Computed values

DFT-r2SCAN gives Hf3Mn2Fe in P4/mmm a net moment of 0.0 μB per atom.